DFT results

Within r²SCAN+rVV10, a neutral Cd vacancy (V_Cd) in Zn₃Cd₂S₅ (C2) (under cadmium-rich conditions) is found to have an E_form of 4.27 eV.
Within DFT (r2SCAN), a neutral Mg vacancy in Mg6Ge2Si (Immm) (Mg-rich) is found to have an E_form of 1.68 eV.
A neutral Cd vacancy in chalcopyrite CdSnP2 (I-42d) (Cd-rich) was studied in r²SCAN+rVV10, where its E_form equals 2.91 eV.
Within DFT (r2SCAN), a neutral O vacancy in PbSb2O6 (P-31m) (O-rich) is found to have an E_form of 3.78 eV.
A neutral C vacancy (V_C) in Ta₃ZrC₄ (I4/mmm) (under carbon-rich conditions) was studied in DFT (r2SCAN), where its E_form equals 0.60 eV.
Within DFT (r2SCAN), a neutral Sr vacancy (V_Sr) in Sn₄Ag₄Sr₃ (Immm) (under strontium-rich conditions) is found to have an E_form of 3.42 eV.
Within DFT (r2SCAN), a neutral Se vacancy (V_Se) in BiNaSe₂ (R3̄m) (under selenium-rich conditions) is found to have an E_form of 2.32 eV.
Within hybrid DFT (HSE06), a neutral O vacancy (V_O) in Ti₃Ca₂O₈ (C2/m) (under oxygen-rich conditions) is found to have an E_form of 5.88 eV.
A neutral Bi vacancy in AuBi2 (I4/mmm) (Bi-rich) was studied in r²SCAN+rVV10, where its E_form equals 0.00 eV.
A neutral Sn vacancy (V_Sn) in SnAgLi₃ (R3m) (under tin-rich conditions) was studied in r²SCAN+rVV10, where its E_form equals 2.16 eV.
Within DFT (r2SCAN), a neutral O vacancy (V_O) in Ru₆Ca₄O₁₉ (I23) (under oxygen-rich conditions) is found to have an E_form of 1.50 eV.
A neutral Ni vacancy (V_Ni) in Ni₂Zr₂Si₃ (Cmcm) (under nickel-rich conditions) was studied in DFT (r2SCAN), where its E_form equals 1.70 eV.
Within DFT (r2SCAN), a neutral Al vacancy (V_Al) in Al₄Gd₃SmO₁₂ (Pm) (under aluminum-rich conditions) is found to have an E_form of 12.97 eV.
A neutral Fe vacancy in MgFeIr (Imma) (Fe-rich) was studied in DFT (r2SCAN), where its E_form equals 1.13 eV.
Within DFT (r2SCAN), a neutral S vacancy (V_S) in Tl₆Te₃S (C2/m) (under sulfur-rich conditions) is found to have an E_form of 1.82 eV.
Within r²SCAN+U, a neutral Mo vacancy (V_Mo) in MoHf₂O₆ (P1̄) (under molybdenum-rich conditions) is found to have an E_form of 4.55 eV.
A neutral Cd vacancy (V_Cd) in Cd₅Se₄S (Cmc2₁) (under cadmium-rich conditions) was studied in r²SCAN+rVV10, where its E_form equals 3.76 eV.
Within DFT (r2SCAN), a neutral O vacancy (V_O) in SrBa₂TeO₆ (R3̄) (under oxygen-rich conditions) is found to have an E_form of 3.98 eV.
Within hybrid DFT (HSE06), a neutral O vacancy (V_O) in ScAlB₂O₆ (R3̄) (under oxygen-rich conditions) is found to have an E_form of 6.85 eV.
A neutral O vacancy (V_O) in rhodonite (MnSiO₃) (under oxygen-rich conditions) was studied in r²SCAN+U, where its E_form equals 5.46 eV.
Within r²SCAN+U, a neutral Al vacancy (V_Al) in W₂AlNaO₈ (P2/c) (under aluminum-rich conditions) is found to have an E_form of 11.95 eV.
Within DFT (r2SCAN), a neutral S vacancy (V_S) in PdCuS₂ (P4₂/mmc) (under sulfur-rich conditions) is found to have an E_form of 2.04 eV.
A neutral Zn vacancy (V_Zn) in SnZnSrSe₄ (Ama2) (under zinc-rich conditions) was studied in DFT (r2SCAN), where its E_form equals 3.32 eV.
Within DFT (r2SCAN), a neutral Sr vacancy (V_Sr) in AgCaSr (C2/m) (under strontium-rich conditions) is found to have an E_form of 1.64 eV.